Q: What does r²SCAN give for the Σ5 (210)[001] symmetric tilt grain boundary in fcc Al (pulled along its normal at 0 K with the lateral lattice held, 32-site bicrystal 4.0 Å across at its narrowest with boundaries 15 Å apart, 450 eV cutoff, strain counted from the clean bicrystal's length) (remark: not fully relaxed)?
A: The distance from the center of the largest void to the nearest nucleus at 18% strain is 3.2 angstrom and the largest lateral slip between neighbouring atoms (at 18% strain) is 0.5 Å.

Task: estimate the r²SCAN result for Re substituting for Mo at the Σ3 (111)[1-10] symmetric tilt grain boundary in bcc Mo (one Re atom per 0.17 nm² of boundary, pulled along its normal at 0 K with the lateral lattice held, 30-site bicrystal 4.5 Å across at its narrowest with boundaries 14 Å apart, strain counted from the clean bicrystal's length) (remark: not fully relaxed).
Answer: distance from the center of the largest void to the nearest nucleus at 21% strain 2.9 angstrom and largest lateral slip between neighbouring atoms (at 21% strain) 0.2 Å

Task: estimate the r²SCAN result for Se segregated to a substitutional site at the Σ5 (310)[001] STGB in fcc Cu (GB coverage: 1 Se/(0.20 nm²), loading: tension along the GB normal, T: 0 K, lateral lattice: fixed, bicrystal: 40 sites, min. width: 3.6 Å, GB spacing: 12 Å, strain reference: clean bicrystal length) (remark: not fully relaxed).
Answer: distance from the center of the largest void to the nearest nucleus at 15% strain 2.5 angstrom and largest lateral slip between neighbouring atoms (at 15% strain) 0.6 Å

Task: estimate the r²SCAN result for the interstitially P-doped Σ9 (114)[1-10] symmetric tilt GB of bcc W (GB coverage: 1 P/(0.21 nm²), loading: tension along the GB normal, T: 0 K, lateral lattice: fixed, bicrystal: 34 sites, min. width: 4.5 Å, GB spacing: 13 Å, strain reference: clean bicrystal length) (remark: not fully relaxed).
Answer: distance from the center of the largest void to the nearest nucleus at 15% strain 2.9 angstrom and largest lateral slip between neighbouring atoms (at 15% strain) 1.2 Å